RuRh₄Pt₄, (100) thin film, roughly 8 angstroms thick, using the ordered phase's crystallographic axes, outermost platinum atoms replaced by cobalt; r2SCAN; theoretical band gap 0.0 eV
(001)-oriented Pd₂Ge₃ surface (space group No. 62), 6.3 Å thick; HSE06; theoretical band gap 0.0 eV
CdBe₂Se₂S (space group No. 9); r2SCAN; theoretical band gap 3.0 eV
(110)-oriented Ta₂MnFe surface (space group No. 225), 4.3 Å thick; PBEsol; theoretical band gap 0.0 eV
(101̄0)-oriented GaBiTe₂ surface (space group No. 166), 7.6 Å thick; TASK; theoretical band gap 0.7 eV
ordered Hg₀.₈Zn₀.₂S (space group No. 119); HSE06; theoretical band gap 0.8 eV
(110)-oriented Mo₃GeSi₅ surface (space group No. 44), 12.2 Å thick; v2-sregTM; theoretical band gap 0.0 eV
(110)-oriented Fe₅PtPd₃Ni surface (space group No. 99), 7.5 Å thick; r2SCAN+rVV10; theoretical band gap 0.0 eV
(100)-oriented Mg₂YAu₂ surface (space group No. 139), 6.1 Å thick; r2SCAN+SOC; theoretical band gap 0.0 eV
(101)-oriented Ti₄VGe₃ surface (space group No. 140), 8.8 Å thick; HSE12s; theoretical band gap 0.0 eV
Ba₂Sr₇, (101̄1) thin film, ≈10-Å-thick layer, film plane {811} in the underlying cubic frame, outermost Sr exchanged for Y; r2SCAN; theoretical band gap 0.0 eV
(100)-oriented VRuNiGa surface (space group No. 119), 3.8 Å thick; HSE06; theoretical band gap 0.0 eV
CsH2N (space group P21/m), (010) surface, 10.4 Å film; HSE12s; theoretical band gap 2.8 eV
Ca8PN4 (space group F-43m); PBEsol; theoretical band gap 0.0 eV
Ca3CuIn3Si2 (space group P-62m), (10-10) surface, 12.5 Å film; r2SCAN; theoretical band gap 0.0 eV
LiScF4 (space group I41/a); HSE06; theoretical band gap 8.8 eV